{"formula": "Cs2PbCl2At2", "sg": "I4/mmm", "xc": "HSEsol", "theoretical band gap Eg [eV]": 3.01}
{"formula": "Sc3Si5", "sg": "P31m", "case": "Ge substituting for Si (6-fold site), 1 in 15", "xc": "LDA", "electronic density of states near the Fermi level (within about 0.4 eV) [states/eV per atom]": 0.382}